With r²SCAN+rVV10, we obtain for monoclinic Br2I4Rb2Re in C2/m a magnetization M of 0.00 μB/atom.
Calculations on orthorhombic Eu2O7SbTi in Ima2 with r2SCAN yield a magnetization M of 1.18 μB/atom.
Calculations on orthorhombic Fe5MoPt6 in Immm with r2SCAN yield a magnetization M of 1.32 μB/atom.
With r2SCAN, we obtain for monoclinic CuF5Mg in C2/c a magnetization M of 0.00 μB/atom.
With r2SCAN, we obtain for monoclinic FeRhSb6 in C2/m a magnetization M of 0.00 μB/atom.
With r²SCAN+U, we obtain for tetragonal MnO4Pt in I41md a magnetization M of 0.00 μB/atom.
Calculations on tetragonal AmFrTe4 in P4/nbm with r²SCAN+rVV10 yield a magnetization M of 0.00 μB/atom.
With r²SCAN+rVV10, we obtain for CdMnSe2 in P3m1 a magnetization M of 0.00 μB/atom.